- SrBi<sub>2</sub>S<sub>4</sub> [Cmcm]: r2SCAN+D3(BJ) electron effective mass m* 0.25 m₀